Calculated properties

Task: estimate the r2SCAN with HSE06 band edges result for a lutetium diboride/3C-SiC(100) Schottky junction (remark: this method failed its lab check).
Answer: electron barrier 0.41 eV and hole barrier 1.81 eV

Q: What does r2SCAN with HSE06 band edges give for a platinum silicide/silicon(110) Schottky junction, with interfacial W (remark: this method failed its lab check)?
A: The electron barrier is 0.70 eV and the hole barrier is 0.42 eV.